DFT results

| compound | case | functional | remark | result |
|---|---|---|---|---|
| clean (110) surface of RuAl | Cl atom (bonded to Al and 2 Ru of the surface) of reacted TaCl5 (split into Cl4Ta (on Al and Ru) and Cl (on Al and Ru)), θ = 1.00 nm⁻² | PBEsol ΔSCF on r2SCAN+rVV10 geometries | its lab check passed, but had no case like this; other products may be lower | core-level Cl 2p3/2 binding energy (from the Fermi level, calibrated to one measured line) 198.99 eV |
| (110) face of silicon whose topmost atoms each carry a single hydrogen atom | Cl atom (in Cl3Hf; bonded to Hf; one of 3 alike) of the adsorbed product of the step Si-H* + HfCl4 → Si-HfCl3* + HCl, θ = 0.80 nm⁻² | PBEsol ΔSCF on r2SCAN+rVV10 geometries | its lab check passed, but had no case like this; the product may have lower forms | core-level Cl 2p3/2 binding energy (from the vacuum level of the adsorbate-free surface, calibrated to one measured line) 204.39 eV |
| adsorbate-free Cu(111) | Cl atom (in Cl5Si2; bonded to Si; Cl-Si 2.07 Å) of reacted Si2Cl6 (split into Cl5Si2 (on Cu) and Cl (on Cu)), θ = 1.14 nm⁻² | RPBE ΔSCF on r2SCAN+rVV10 geometries | its lab check passed, but had no case like this; other products may be lower | core-level Cl 2p3/2 binding energy (from the Fermi level, calibrated to one measured line) 199.61 eV |
| α-cristobalite SiO2(101) with 4.9 single silanols per nm² | Cl atom (bonded to V; accepting an H bond from O; one of 3 alike) of intact adsorbed VOCl3, coverage 0.61 per nm² | HSE06 ΔSCF on r2SCAN+rVV10 geometries | its lab check passed, but had no case like this | core-level Cl 2p3/2 binding energy (from the vacuum level of the adsorbate-free surface, calibrated to one measured line) 204.99 eV |
| adsorbate-free Ir(111) | Cl atom (bonded to Ta) of intact adsorbed TaCl5, θ = 0.98 nm⁻² | r2SCAN ΔSCF on r2SCAN+rVV10 geometries | its lab check passed, but had no case like this; a charge-transfer final state, so the main line may lie higher | core-level Cl 2p3/2 binding energy (from the Fermi level, calibrated to one measured line) 197.89 eV |
| clean C54-TiSi2(001) | Cl atom (in ClMoO2; bonded to Mo, and to Ti of the surface) of reacted MoO2Cl2 (split into ClMoO2 (on Si and Ti) and Cl (on Ti)), θ = 0.64 nm⁻² | RPBE ΔSCF on r2SCAN+rVV10 geometries | its lab check passed, but had no case like this; the thin slab distorts; the surface is metastable, as it has a lower form; other products may be lower | core-level Cl 2p3/2 binding energy (from the Fermi level, calibrated to one measured line) 199.15 eV |
| bare (0001) surface of α-Al2O3 | Cl atom (in Cl3Hf; bonded to Hf) of the adsorbed product of the step HfCl4 → HfCl3* + Cl*, θ = 0.73 nm⁻² | HSE06 ΔSCF on r2SCAN+rVV10 geometries | its lab check passed, but had no case like this; the product may have lower forms | core-level Cl 2p3/2 binding energy (from the vacuum level of the adsorbate-free surface, calibrated to one measured line) 203.42 eV |
| NH2- and NH-covered beta-phase Si3N4(0001) (6.0 and 6.0 per nm², respectively) | Cl atom (in Cl4Si2; bonded to Si; Cl-Si 2.11 Å; one of 3 alike) of the adsorbed product of the step N-H* + N-Si(SiCl3)Cl2* → (N)2Si(SiCl3)Cl* + HCl (earlier: Si2Cl6 binds at N-H and loses Cl as HCl; SiCl3 = trichlorosilyl), θ = 0.67 nm⁻² | r2SCAN ΔSCF on r2SCAN+rVV10 geometries | its lab check passed, but had no case like this; the product may have lower forms | core-level Cl 2p3/2 binding energy (from the vacuum level of the adsorbate-free surface, calibrated to one measured line) 203.19 eV |